Computed values

Formula & Space group & Theory & Remark & Mixing energy relative to MgSiAs₂ and CdSiAs₂ in the I4̄2d structure [meV atom⁻¹] \\
\hline
As4 Cd1 Mg1 Si2 & I4̄ & DFT (PBE) & doubtful: it includes the strain energy of another functional's geometry & -1.756 \\